Simulation summary

With r²SCAN+SOC, we obtain for the (110) surface of Ba4Mg5La (space group P4/mmm) (8.9 Å film) a density of states within about 0.2 eV of the Fermi level of 1.186 states/eV per atom. Calculations on a (001)-cut slab of NiSi (thickness ≈ 11 Å, Ir substituted for the outermost Ni) with DFT (r2SCAN) yield a density of states within about 0.2 eV of the Fermi level of 0.336 states/eV per atom. With GAM, we obtain for a (100)-cut slab of WPt₂Ni (approximately 10 Å in thickness, {110}-oriented with respect to the parent tetragonal axes) a work function of 5.07 eV. With DFT (r2SCAN), we obtain for Pt on the Ta site (Pt_Ta) in Ta₂O₅ (space group Pmmn, #59) (25% Pt doping) (remark: doubtful: the moment doesn't fit the electron count, so bands are partly filled on this k-mesh) a net spin moment of the cell of 0.878 μB and a largest spin moment on one atom of 0.502 μB. Calculations on the (11-20) surface of CaAlSiH (space group P3m1) (4.1 Å film) with r²SCAN+rVV10 yield a surface energy of 1.11 J/m2. Calculations on a neutral Te-on-As antisite defect (Te_As) (site 1 of 3) in Sc₆As₅Te (space group C2/m, #12) (36-atom supercell) with r²SCAN+D3(BJ) (remark: doubtful: the average over energy may be far from the value at the Fermi level itself, and can even change the other way) yield a density of states within about 0.4 eV of the Fermi level of 0.252 states/eV per atom. With OFR2, we obtain for neutral interstitial Si (Siᵢ) in TaSi₂C₃ (space group Cm, #8) (36-atom supercell, referenced to the pure elements) (remark: doubtful: it includes the strain energy of another functional's geometry) a formation energy of 2.73 eV. Calculations on TiVIn (space group I4mm, #107) with DFT (PBEsol) yield a density of states within about 0.4 eV of the Fermi level of 1.160 states/eV per atom, a spin polarisation near the Fermi level of -3.71 %, a shear modulus (Hill average) of 60.50 GPa, a Young's modulus (Hill average) of 156.4 GPa, a largest spin moment on one atom of 0.655 μB and an energy of mixing from V2In and Ti2In in the I4/mmm structure of 53.35 meV/atom. With DFT (r2SCAN), we obtain for As on the O site (As_O) in ZnGa₂O₄ spinel (1-in-16 replacement) a theoretical widest gap near the Fermi level of 0.749 eV and a theoretical gap between filled and empty levels of 0.000 eV. Calculations on Cd substituting for Au in Pt3Au (space group C2/m) (1 in 9) with DFT (r2SCAN) yield a substitution energy of -1.07 eV. Calculations on CoPdNi₂ (space group I4̄m2, #119) with EAM (force field) yield a bulk modulus of 160 GPa. Calculations on neutral interstitial Nb (Nbᵢ) in HfNbInC (space group P3̄m1, #164) (32-atom supercell, referenced to the pure elements) with DFT (r2SCAN) yield a formation energy of 5.24 eV. With DFT (r2SCAN), we obtain for Ag on the Ir site (Ag_Ir) in Ca₃Ir₄Si₄ (space group I4̄2m, #121) (1-in-12 replacement) a substitution energy of 1.87 eV. Calculations on Mg₅Sb(100) (space group Cmmm, #65) (11.1 Å thick) with hybrid DFT (HSE06) yield a work function of 3.67 eV. With DFT (PBEsol), we obtain for a neutral Te-on-Sc antisite defect (Te_Sc) in Sc₂SbTe (space group R3̄m, #166) (28-atom supercell, referenced to the pure elements) a formation energy of 3.22 eV. With BEEF-vdW, we obtain for Bi on the Se site (Bi_Se) (next to 1 Ag and 3 Cr) in Cr₄AgZnSe₈ (space group I4̄m2, #119) (1-in-16 replacement) a density of states within about 0.4 eV of the Fermi level of 0.318 states/eV per atom, a spin polarisation near the Fermi level of 42.57 %, a net spin moment of the cell of 23.83 μB and a largest spin moment on one atom of 3.049 μB.